Within r2SCAN+rVV10, rhenium(0001) on zirconia(001) (tetragonal zirconia structure) is found to have an interlayer distance at the interface of 1.74 Å.

CuAu(101) on LaOCl(001) (matlockite structure) was studied in r2SCAN+rVV10, where its interlayer distance at the interface equals 2.88 Å.

Within r2SCAN+rVV10, Ca(111) on SrF2(111) (fluorite structure) is found to have an interlayer distance at the interface of 2.29 Å.

Within r2SCAN+rVV10, Au(001) on ZrO2(001) (baddeleyite structure) is found to have an interlayer distance at the interface of 2.04 Å.